Simulation summary

When the (100) surface of Ni2GaGe2 (space group Pmmn) (8.0 Å film) is calculated with DFT-r2SCAN, the density of states within about 0.2 eV of the Fermi energy is 0.372 states/eV per atom.